Within DFT (PBE), a (11-20)-oriented hexagonal TiAs surface in P6_3/mmc (5.5 Å thin film) is found to have a work function of 4.33 eV.
The (0001) surface of ScCd3 in P63/mmc (9.8 Å film) was studied in optB88-vdW, where its work function equals 3.59 eV.